Simulation summary

compound  system  method  remark  common logarithm of the reaction probability per surface collision from the gas phase at 300 °C, layer blocking not included
surface reaction CH3CH2I* → CH2CH2I* + H* on the (111) face of rhodium at an initial methylcyclopentadienyl (MeCp) coverage of 1.9 nm⁻²  1.57 nm² cell  harmonic transition-state theory on RPBE//rev-vdW-DF2  any barrier to entering the layer is left out; only an estimate, as no saddle converged; may be too fast, as any rise to the separated fragments isn't counted; a reactant or product has no intact minimum; further bonds break past the saddle  -15.5
reaction Ir(MeCp)(chd)* → Ir(cyclo[C(CH2)CHCHCHCH])(chd)* + H* on Ir(211) precovered with 1.6 (MeCp) per nm²  1.82 nm² cell, chd: 1,3-cyclohexadiene  harmonic transition-state theory on rev-vdW-DF2  this method missed its lab check on clean surfaces' barriers; may be too fast, as any rise to the separated fragments isn't counted  0.0